Simulation summary

[Ge(C2O4)(H2O)](aq), distorted trigonal pyramidal, singlet, ligand bound by 2 carboxyl O; ligand, in any protonation state: oxalate / ωB97M-V/SMD//B3LYP-D4 with no outer waters / Wiberg bond order from Ge to the ligand's carboxyl O: 0.57 / Wiberg bond order from Ge to water: 0.44
amorphous indium tungsten oxide (In:W = 14:1 in atomic ratio) with interstitial hydrogen, Fermi level at the conduction band minimum, against ½H2 / DFT-r2SCAN (remark: a learned potential made the glass; not checked against measurements; single trapped electrons weren't searched, and may be lower in hybrids; some of its traps are shallow in r2SCAN, and may ionise in a larger cell) / standard deviation over sites of the formation energy (charge -1): 0.39 eV
zirconium disilicide in Cmcm, orthorhombic, vacancy-mediated migration of K, on Si's site, paired with a vacancy of Si, axes c < a < b / RPBE on r²SCAN geometries (remark: not checked against measurements; activation energies built on it missed their lab check) / migration barrier (along [100]): 1.73 eV / upper bound on the migration barrier (within the (010) plane): 1.77 eV / upper bound on the migration barrier (in all three dimensions): 3.03 eV / top of the highest hop in which the guest moves (above the lowest guest-vacancy pair): 1.73 eV
clean W(110), surface W atom (bonded to H and 10 W, and to 2 C of the adsorbate; 0.1 Å above the adsorbate-free surface's top heavy atom) beside intact adsorbed (2,4-dimethylpentadienyl)(ethylcyclopentadienyl)ruthenium, coverage 0.88 per nm² / PBEsol ΔSCF on r²SCAN+rVV10 geometries (remark: its lab check passed, but had no case like this; partly dissociated, with a bond stretched by over 18%) / core-level W 4f7/2 binding energy (from the Fermi level, calibrated to one measured line): 31.46 eV / core-level W 4f7/2 binding-energy shift (relative to the substrate's own line): 0.07 eV
Al(C2H5)3* → Al(C2H5)2* + C2H5* step on a mixed Al/Rh-terminated RhAl(110) slab carrying 3.0 co-adsorbed CH2CHCH2 per nm², 1.01 nm² cell / optB88-vdW//rev-vdW-DF2 (remark: the same calculation in rev-vdW-DF2 missed its lab check on clean surfaces' barriers; the barrier may be too high, as the path starts above the reactants' lowest state; no saddle was found on the path) / energy of the proposed path's top relative to the gas-phase reactant: -0.68 eV / energy of the proposed path's top less that on the clean surface, both relative to the gas: 0.75 eV
hexagonal lanthanum oxide in P-3m1, trigonal, point defect Co(La), net spin 6 μB at charge +2 and 5 μB at charge +1 / DFT-HSE06 (remark: the same atoms are lower as another defect; the spin is unsure; from an extrapolated curve; such values missed their lab check) / relaxation energy (charge +2, from the geometry of charge +1): 1.00 eV / Huang Rhys factor (charge +2, from the geometry of charge +1): 38
non-crystalline MgSiO3, reaction Mg-O + NH3 → Mg-NH2 + H-O of one molecule with one Mg-O bond, at one 1.91 Å bond picked for a low transition state, with the attacked Mg bonded to 5 O, and the leaving O to 1 Si and 2 Mg at angles of 88° and 170° to the bond / rev-vdW-DF2 on r²SCAN+rVV10 geometries (remark: the same calculation in r2SCAN+rVV10 missed its lab check on reaction energies; a learned potential made the glass; other bonds change too; the search is unsure in glasses with a metal; the attacked bond doesn't fully break) / reaction energy (from the free gas and the empty glass, negative if favourable): -0.28 eV
Mg in place of one Ti atom 5.1 Å below the Si/Ti-terminated TiSi(210) surface, axes b < c < a / rev-vdW-DF2 / height of Mg above the clean surface's top atoms: -5.12 Å / displacement of Mg from the lattice site: 0.06 Å / distance from Mg to the nearest Si: 2.57 Å / Bader charge of Mg: 1.53 e / largest displacement of a host atom: 0.10 Å
the product complex of the gas-phase abstraction Nb(CH3)3Cl2 + NH2 → Nb(CH2)(CH3)2Cl2 + NH3, doublet / PW6B95-D3(BJ)//ωB97X-D3(BJ) (remark: not checked against measurements) / enthalpy at 298 K relative to the separated reactants: -81.3 kJ/mol
clean Co(0001), ordered monolayer of the sulfonic acid C6H6O3S (R-SO3H → RSO3* + ½ H2, R = phenyl) / rev-vdW-DF2 (remark: not checked against measurements; a small difference, which magnifies errors) / reaction energy per added molecule (on going from 3.17 to 3.81 per nm², negative if favourable): -1.9 eV / reaction energy per added molecule (on going from 3.81 to 4.76 per nm², negative if favourable): -1.6 eV
F-transfer step from adsorbed SiHF to the Ir(100) surface, SiHF* → SiH* + F* / RPBE//rev-vdW-DF2 / activation barrier from the adsorbed reactant: 1.56 eV
wurtzite GaN in P63mc, Li on Ga's site next to Zn on Ga's site, in its lowest form at each charge / DD-r²SCAN (remark: not checked against measurements) / lowest principal value of the elastic dipole (positive if it expands the crystal) (charge -1, Fermi level at the valence band top): 4.1 eV / middle principal value of the elastic dipole (positive if it expands the crystal) (charge -1, Fermi level at the valence band top): 7.3 eV / highest principal value of the elastic dipole (positive if it expands the crystal) (charge -1, Fermi level at the valence band top): 7.9 eV
reactant complex of the gas-phase ligand exchange Nb((CH3)3CN)(N(CH3)2)3 + BCl3 → Nb((CH3)3CN)(N(CH3)2)2Cl + BCl2N(CH3)2, singlet / ωB97X-D3(BJ) / Nb-N distance (bond that the reaction breaks): 2.26 Å / Nb-N Mayer bond order (bond that the reaction breaks): 0.41 / B-Cl distance (bond that the reaction breaks): 1.91 Å / B-Cl Mayer bond order (bond that the reaction breaks): 0.89 / Nb-Cl distance (bond that the reaction forms): 2.87 Å / Nb-Cl Mayer bond order (bond that the reaction forms): 0.38
amorphous Ga2O3, reaction Ga-O + H2 → Ga-H + H-O of one molecule with one Ga-O bond, at one 1.78 Å bond picked for a low transition state and for a low product, with the attacked Ga bonded to 4 O, and the leaving O to 2 Ga at an angle of 140° to the bond / transition-state theory on r²SCAN+rVV10 (remark: not checked against measurements; a learned potential made the glass; the search is unsure in glasses with a metal; reducing the cations instead may be far more favourable; the attacked bond doesn't fully break; no tunnelling or back reaction) / log10 of the rate constant in s⁻¹ (once the molecule is beside the bond, 400 °C): 10.5 / log10 of the rate per bond in s⁻¹ (in equilibrium with the gas at 1 bar, 400 °C): 1.8 / log10 of the rate constant in s⁻¹ (once the molecule is beside the bond, 900 °C): 11.3 / log10 of the rate per bond in s⁻¹ (in equilibrium with the gas at 1 bar, 900 °C): 3.8
amorphous indium zinc oxide with an atomic In:Zn ratio of 5:1, In atom (bonded to 6 O; 3.62 Å from the defect) at an O vacancy with one H 2.1 Å away (charge -1; as H on metal; the missing O was bonded to 3 In; the metals nearest to the vacant site are In at 1.7 Å, In at 1.8 Å, In at 2.2 Å, In at 3.6 Å and In at 3.9 Å) / DFT-r2SCAN (remark: not checked against measurements; a learned potential made the glass; the structure isn't a minimum in HSE06; metals trap two of the electrons, and in HSE06 such forms are almost never as stable as charge +1; without the cell's charged background, about 0.2 eV higher per unit of positive charge; with the core hole its sign may differ) / initial-state In 1s binding-energy shift (relative to its element's mean in the defect-free film): -0.14 eV / initial-state In 1s binding-energy shift (relative to the same atom without the defect): -0.01 eV
wurtzite aluminum nitride, (Zr(Al)–Ge(Al)) defect complex, charge -1, spin 1/2, about Cs symmetry, nucleus: Al with 4 N at 1.88 to 1.90 Å, 5.3 Å from the atom with the most spin, mean of 2 alike / PBEsol on HSE06 geometries / quadrupole coupling eQVzz/h of ²⁷Al: 1.53 MHz / net spin on the atom (in its Voronoi cell): 0.003 electrons
ordered Hf0.5Zr0.5O2 in Pc, monoclinic, point defect Au(Hf), polar orthorhombic phase, Hf and Zr in alternate (001) planes, charge -2, spin 1/2, about C1 symmetry, nucleus: Hf with 7 O at 2.05 to 2.26 Å, 3.68 Å from the atom with the most spin / DD-PBE0 on HSE06 geometries (remark: hardly checked against measurements for such a metal; the isotropic part lacks core polarization) / isotropic ¹⁷⁷Hf hyperfine coupling a: 1.88 MHz / axial ¹⁷⁷Hf hyperfine coupling b (A∥ = a + 2b): 0.55 MHz
amorphous In-Ga-Zn oxide (In:Ga:Zn = 2:2:1), O atom (neighbours Zn at 2.05 Å (which has 4 O), In at 2.14 Å (6 O), In at 2.15 Å (5 O), In at 2.18 Å (6 O)), defect-free, quenched sample 8, 1 eV broadening, energy scale calibrated to ZnO's measured peak / r²SCAN with a full core hole (remark: such values missed their lab check; a learned potential made the glass) / onset of the O K-edge absorption (where the cross-section reaches 0.25 Mb): 531.79 eV / centroid of the O K-edge absorption (over 528 to 548 eV): 538.32 eV / peak energy of the O K-edge absorption (1st of 2 peaks): 533.8 eV / peak energy of the O K-edge absorption (2nd of 2 peaks): 539.1 eV
N adatom on freestanding monolayer 1T-ZrS2 / DFT-HSE06 (remark: the same atoms are lower as another defect; such values missed their lab check) / transition level above valence band (+1/0): 0.89 eV / transition level below conduction band (+1/0): 1.17 eV / transition level relative to the vacuum level (+1/0): -6.22 eV / transition level above valence band (0/-1): 1.54 eV / transition level below conduction band (0/-1): 0.51 eV / transition level relative to the vacuum level (0/-1): -5.57 eV
amorphous In2O3 (a-In2O3), In atom (bonded to 6 O; to 5 O without the defect; 3.42 Å from the defect) at an O vacancy holding two H (charge +2; as one H on metal and a hydroxyl; the missing O was bonded to 3 In; nearest metals In at 2.2 Å, In at 2.3 Å, In at 2.4 Å, In at 3.2 Å and In at 3.2 Å) / DFT-r2SCAN (remark: such values missed their lab check, which had only other elements; a learned potential made the glass) / quadrupole coupling C_Q of ¹¹⁵In: 286 MHz / field-gradient asymmetry η: 0.63
hexagonal 2H-MoSe2 (P63/mmc) with Se sites 2.08% occupied by O (6.7×10²⁰ dopants/cm³), bulk layered crystal, periodic array of neutral dopants, at the undoped r2SCAN+rVV10 lattice, no spin-orbit coupling / TASK on r²SCAN+rVV10 geometries (remark: not checked against measurements) / shift on doping of the lowest level into which the conduction band edge splits: 0.031 eV / spectral weight of the lowest level into which the conduction band edge splits: 81 % / shift on doping of the second-lowest level into which the conduction band edge splits: 0.130 eV / spectral weight of the second-lowest level into which the conduction band edge splits: 9 %
Si(001)-(2×1) slab with the remaining surface sites passivated by hydrogen, band of the rock of SiH3 bonded to Ge (2 modes per cell) at the reacting site after the step SiH3CH3(g) → SiH3* + CH3* (at the two atoms of one dimer (bare Si and bare Ge)), 2.4 nm² cell / r²SCAN+rVV10 (remark: the product may have lower forms) / harmonic wavenumber (intensity-weighted mean): 509 cm-1 / harmonic wavenumber with D in place of H: 381 cm-1
antipolar orthorhombic Pbca ZrO2 with cation fractions of 6.25% calcium and 12.5% tantalum, stress-free, one quasi-random Zr26Ta4Ca2O64 cell / r²SCAN+rVV10 (remark: not checked against measurements) / energy relative to the polar Pca21 phase: -10.8 meV per formula unit
zincblende indium phosphide, (V(In)–Se(P)) defect complex, charge -1, spin 1/2, about Cs symmetry, nucleus: P with 3 In at 2.51 to 2.53 Å, 4.02 Å from the atom with the most spin, mean of 2 alike / r²SCAN on HSE06 geometries (remark: the isotropic part lacks core polarization) / isotropic ³¹P hyperfine coupling a: 68.8 MHz / axial ³¹P hyperfine coupling b (A∥ = a + 2b): 8.75 MHz
amorphous In-Zn oxide (In:Zn = 1:2), Zn atom (bonded to 4 O; 3.62 Å from the defect) at an O vacancy (charge 0; the missing O was bonded to 1 In and 2 Zn; nearest metals Zn at 1.6 Å, Zn at 1.6 Å, In at 1.9 Å, Zn at 3.3 Å and Zn at 3.4 Å) / DFT-r2SCAN (remark: not checked against measurements; a learned potential made the glass; with the core hole its sign may differ) / initial-state Zn 1s binding-energy shift (relative to its element's mean in the defect-free film): 0.14 eV / initial-state Zn 1s binding-energy shift (relative to the same atom without the defect): -0.08 eV
RuO(CH2CHCHCH2) adsorbed on Ru(10-15) precovered with 8.9 O per nm², 1.35 nm² cell / rev-vdW-DF2 (remark: the layer rearranges into a higher form than its reference, and a lower one may exist; the search may have missed a lower arrangement of the layer) / net Bader charge on the adsorbate: -0.40 e / work function change on adsorption: -0.74 eV / highest harmonic wavenumber of the adsorbate: 3126 cm-1
amorphous ZrO2 on amorphous Al2O3, O atom (bonded to 3 Zr at 2.07 to 2.15 Å; 2.0 Å from the defect's centre; 3.9 Å into the amorphous ZrO2 from the interface) at an O vacancy (charge +2; 5.7 Å into the amorphous ZrO2 from the interface) in a stack / DFT-HSE06 (remark: one small model of the interface; includes a wider rearrangement of the stack) / intrinsic-atomic-orbital (IAO) charge of O (ground state): -0.79 e
elementary step SiH4* → SiH3* + H* on I-covered Mo(321) with 6.3 preadsorbed I atoms per nm², 1.11 nm² cell / rev-vdW-DF2 (remark: this method missed its lab check on clean surfaces' barriers; an adsorbed state may be short-lived; it may split as it lands) / activation barrier from the adsorbed reactant: 0.01 eV
the aqueous oxidation of the Si-Sb bond of Si(OH)3-SbH2 (a cluster model of antimony-doped silicon) by HO2⁻, 3 further explicit waters, etchant at 1 mol/L, multistep oxidation / PBE0-D3(BJ)/SMD//B3LYP-D4 (remark: this method missed its lab check) / Gibbs energy of the reactant complex relative to the separated reactants (25 °C): -19.1 kJ/mol / Gibbs energy of the first transition state relative to the separated reactants (Si-O forms, 25 °C): 24.1 kJ/mol / Gibbs energy of the intermediate relative to the separated reactants (adduct, 25 °C): 4.8 kJ/mol / Gibbs energy of the second transition state relative to the separated reactants (Sb-O forms, Si-Sb breaks, O-O breaks and H transfer, 25 °C): 5.3 kJ/mol / Gibbs energy of the product complex relative to the separated reactants (25 °C): -424.1 kJ/mol
interstitial H near the interface of Al2O3 on cation-terminated In0.5Ga0.5As(001), 0.4 Å into the amorphous Al2O3 from interface 1, the upper cation-terminated (001) face of In0.5Ga0.5As against Al2O3, bonded to 1 O at charge +1, bonded to 1 In at charge -1 / TASK (remark: one site in one model; includes a wider rearrangement of the stack; not converged with the cell's size; the same calculation in HSE06 missed its lab check) / transition level above valence band of In0.5Ga0.5As (+1/-1): 0.75 eV
amorphous Ga-Zn oxide (Ga:Zn = 1:2), O atom (bonded to 1 Ga and 2 Zn; 3.15 Å from the defect) at interstitial H (charge -1; as a hydroxyl; nearest metals Ga at 2.5 Å, Zn at 2.6 Å, Zn at 2.7 Å, Zn at 2.8 Å and Ga at 2.8 Å) / DFT-r2SCAN (remark: such values missed their lab check; a learned potential made the glass; metals trap two of the electrons, and in HSE06 such forms are almost never as stable as charge +1) / quadrupole coupling C_Q of ¹⁷O: 4.30 MHz / field-gradient asymmetry η: 0.61
gaseous Si(OSiH3), name: (siloxo)silicon / binary-encounter-Bethe (BEB) theory on G0W0 levels//ωB97X-D3(BJ) (remark: not checked against measurements) / total electron-impact ionization cross section at 50 eV: 9.37 Å² / total electron-impact ionization cross section at 70 eV: 9.53 Å² / total electron-impact ionization cross section at 100 eV: 8.98 Å² / total electron-impact ionization cross section at 200 eV: 6.83 Å² / total electron-impact ionization cross section at 500 eV: 3.89 Å² / total electron-impact ionization cross section at 1000 eV: 2.32 Å²